HISS predicts that Ga_Al near the a-Al2O3/a-InGa3Zn2O8 interface (a-Al2O3 side, 4.8 Å from interface 2, site with 5 O nearest neighbors) (remark: one site in one model; shallow levels aren't counted) has a stable charge state q for any E_F in the a-InGa3Zn2O8 gap of 0.00 e.